With DFT-r2SCAN, we obtain for the (101) facet of YbPb in P4/mmm (d$_{slab}$ = 11.0 Å) a surface energy of 0.6 J/m2. With DFT-PBEsol, we obtain for the (001) facet of Pb$_{4}$CdS$_{5}$ in I4/m (d$_{slab}$ = 11.7 Å) an ionization energy of 4.5 eV.